- wurtzite GaN with Ge on 18.8% of the cation sites and compensating vacancies on 6.25% of the cation sites, stress-free, one quasi-random Ga36Ge9N48 cell, single domain: r²SCAN+rVV10 (remark: not checked against measurements) piezoelectric constant e33 0.79 C/m2, piezoelectric constant e31 -0.43 C/m2, piezoelectric constant e15 -0.30 C/m2, thin-film piezoelectric stress constant e31,f (clamped) -0.61 C/m2
- H_i in a-In-Ga-Zn-O (In:Ga:Zn = 1:1:4): HISS (remark: a learned potential made the glass; not checked against measurements; in r2SCAN it would probably ionise first at some sites) σ(E_a,min) over sites for a single metal-to-metal H hop, q = -1 0.37 eV
- the reaction CH3N* → CH2N* + H* on Al-terminated RuAl(100): rev-vdW-DF2 d_TS(C-H), breaking bond 1.69 Å, magnitude of the imaginary frequency at the transition state in the rigid-slab approximation 614 cm⁻¹, net QTAIM charge on the adsorbate in the transition state -1.68 e, ΔZPE‡ (forward) -0.14 eV
- gaseous AlMe(OAc), name: (acetato)(methyl)aluminium: ωB97X-D3(BJ) zero-point vibrational energy 2.391 eV
- La_Hf–V_O pair at the 180° domain wall lying in the (010) plane of the polar o-phase (Pca2₁) of HfO₂, tetragonal mode preserved across the wall, polar layers in registry, charge state +1, defect pair at (0, 0, 0) and (-0.25, -0.25, 0.25) in the nonpolar parent cell, 3-fold coordinated O site, one pair per 53 Å² of wall, wall motion with O remaining inside its cation tetrahedron: HSE06 on r²SCAN+rVV10 geometries (remark: not checked against measurements) clean-wall barrier for an equal wall area 0.254 eV
- [PtCl₆]2- in aqueous media, six-coordinate octahedral, total spin 0: ωB97M-V/SMD//B3LYP-D4 with no outer waters intrinsic atomic orbital (IAO) charge of the Pt atom 1.17 e, mean IAO charge of the coordinated chlorine atoms -0.53 e
- gas-phase reaction MoCl5 + NH3 → MoCl4(NH2) + HCl: transition-state theory on PBE0-D3(BJ) (remark: not checked against measurements; the barrier from the reactants' complex may be much higher) lg(k′/s⁻¹) at 200 °C and 100 Pa coreactant partial pressure, pseudo-first-order 0.6, lg(k′/s⁻¹) at 300 °C and 100 Pa coreactant partial pressure, pseudo-first-order 0.9, lg(k′/s⁻¹) at 400 °C and 100 Pa coreactant partial pressure, pseudo-first-order 1.1
- isolated neutral Mn–Ba atom pair, ΔE = E_pair − ΣE_atom, lowest electronic state identified: scalar-relativistic MP2 (remark: not checked against measurements) V(r = 2.4 Å) 2.384 eV, V(r = 2.6 Å) 1.863 eV
- the reaction CHNH* → HCN* + H* on Al-terminated Al3Ti(110): RPBE//rev-vdW-DF2 forward activation barrier from the adsorbed reactant 1.12 eV
- hexafluoroacetylacetone (enol) adsorbed on bare α-Al2O3(0001), coverage 0.73 per nm², intact: HSE06-D3//r²SCAN+rVV10 (remark: not checked against measurements; at best metastable, as a reacted form is lower in r2SCAN+rVV10; a bond of the surface opens) ΔE_ads (negative means binding) -1.56 eV
- CN(ads) layer on NiSi(010) (Ni/Si-term., b < a < c), supercell area of 1.16 nm²: rev-vdW-DF2 (remark: the surface itself rearranges; may be far too high, as forms that rebuild the surface were set aside) work function of the adsorbate-covered surface at 13.9 per nm² 8.33 eV, average net Bader charge on each adsorbate at 13.9 nm^-2 -1.17 e
- amorphous InGaZnO4 (cooled at 270 K/ps), O atom (bonded to 1 In and 2 Ga at 1.78 to 2.11 Å), defect-free, quenched sample 5: HSE06 on r²SCAN geometries (remark: such values missed their lab check; a learned potential made the glass) oxygen-17 quadrupolar coupling C_Q 5.45 MHz
- rutile SnO2 in P42/mnm, vacancy of Sn, charge -2, spin 1, about Ci symmetry, nucleus: Sn with 6 O at 1.97 to 2.11 Å, 3.41 Å from the atom with the most spin, mean of 2 alike: DD-PBE0 on HSE06 geometries (remark: this charge is never the stable one; the isotropic part lacks core polarization) ¹¹⁹Sn isotropic hyperfine parameter 7.96 MHz, anisotropic ¹¹⁹Sn hyperfine coupling constant b (A∥ = a + 2b) -0.58 MHz
- a-Si₃N₄ slab terminated by NH₂ (4.3 nm⁻²) and NH (4.3 nm⁻²), inhibitor layer of CF3COOH (bound by CF3COOH + NH2* → C2O2F3* + NH3), surface cell area 1.16 nm²: ωB97M-V//r²SCAN+rVV10 (remark: r2SCAN+rVV10 missed its lab check on layers' densities and losses; one patch of a glass that a learned potential made; the slab has a lower form) full-layer coverage, until sites run out or further molecules gain over 0.7 eV less than the first 3.4 molecules per nm²
- hydroxylated wurtzite ZnO(0001) (5.6 bridging OH/nm²), surface O atom (bonded to 3 Zn, and to Zn of the adsorbate; level with the adsorbate-free surface's top heavy atom) beside the adsorbed product of the step O-ZnEt* + O3 → O-Zn(CH2CH2-OOOH)* (earlier: ZnEt2 binds at O-H and loses Et as C2H6), surface coverage 0.92 nm⁻²: r²SCAN+rVV10 (remark: the slab has an unscreened polarization field; the product may have lower forms) O-Zn bond length (min) 2.01 Å, longest O–Zn bond 2.24 Å, r(O_surf–Zn_ads) 1.87 Å
- dissociative (e,2e) reaction of gas-phase LaCl₂I leading to neutral LaCl₂ and the I⁺ ion: B2GP-PLYP-D3(BJ)//ωB97X-D3(BJ) (remark: not checked against measurements; includes a large, rough spin-orbit shift) minimum energy thermochemically required for the reaction at 0 K 14.18 eV